First-principles data

O-site Cl (ClO) in a sheet of nickel dioxide (1 in 24) was studied in r²SCAN+rVV10 (remark: doubtful: differences from other cells or methods may come from unequal k-meshes, smearings or other settings), where its largest local spin magnetic moment μ$_{spin}$ equals 0.293 μ_B. NiIn$_{2}$SnO$_{6}$ in R3, rhombohedral was studied in LDA+U, where its largest local spin magnetic moment μ$_{spin}$ equals 1.690 μ_B. Within HISS, a sheet of CrTe$_{2}$I in C2/m, monoclinic (2 layers) is found to have a largest local spin magnetic moment μ$_{spin}$ of 3.519 μ_B. Within HSE12s, a (001) slab of YVO$_{3}$ in Pnma, orthorhombic (5.2 Å film) is found to have a largest local spin magnetic moment μ$_{spin}$ of 1.565 μ_B. Within r²SCAN, a (001) slab of TlFeBr$_{4}$ in Pnna, orthorhombic (15.2 Å film) (remark: not the ground state) is found to have a largest local spin magnetic moment μ$_{spin}$ of 3.857 μ_B. MnCr$_{2}$TeO$_{8}$ in Cmmm, orthorhombic was studied in HSE (remark: not the ground state), where its largest local spin magnetic moment μ$_{spin}$ equals 2.882 μ_B. Within HSE, RuFeP2 in Pmc21 is found to have a largest local spin magnetic moment μ$_{spin}$ of 0.011 μ_B. Within HSE, the (11-20) surface of LaRuSbO6 in P312 (10.5 Å film) is found to have a largest local spin magnetic moment μ$_{spin}$ of 1.232 μ_B. A two-dimensional crystal of rhombohedral I₆Na₂U in R3̄ (1 layer) was studied in LDA+U, where its largest local spin magnetic moment μ$_{spin}$ equals 2.012 μ_B. Within r²SCAN, Sr$_{2}$MnSi$_{2}$O$_{7}$ melilite is found to have a largest local spin magnetic moment μ$_{spin}$ of 4.203 μ_B. A (010) slab of iron(II) tantalate in C2/m, monoclinic (5.6 Å film) was studied in r²SCAN, where its largest local spin magnetic moment μ$_{spin}$ equals 3.538 μ_B. Within r²SCAN, Ba$_{3}$NiO$_{4}$ in R-3c, rhombohedral is found to have a largest local spin magnetic moment μ$_{spin}$ of 1.373 μ_B. A (101) slab of EuAgSeF in P4/nmm, tetragonal (11.1 Å film) was studied in HISS, where its largest local spin magnetic moment μ$_{spin}$ equals 6.872 μ_B. Ag-site Re (ReAg) in delafossite silver indium oxide (1 in 7) was studied in r²SCAN+rVV10 (remark: doubtful: differences from other cells or methods may come from unequal k-meshes, smearings or other settings), where its largest local spin magnetic moment μ$_{spin}$ equals 2.268 μ_B. NaGdSe$_{2}$ in R-3m, rhombohedral was studied in GGA-PBEsol, where its largest local spin magnetic moment μ$_{spin}$ equals 6.936 μ_B. Within TASK, Ni-site Li (LiNi) (6-fold site) in Ni$_{2}$Mo$_{3}$O$_{8}$ in P6$_{3}$mc, hexagonal (1 in 4) (remark: doubtful: the cells may differ in a second way, such as a distortion that only some of them made, so their differences needn't come from the stated change) is found to have a largest local spin magnetic moment μ$_{spin}$ of 1.724 μ_B.